{"formula": "Sn₂GeSe₆", "sg": "R3̄, rhombohedral", "xc": "r2SCAN", "remark": "doubtful: it includes the strain energy of another functional's geometry", "ΔE_f [eV per atom]": -0.33}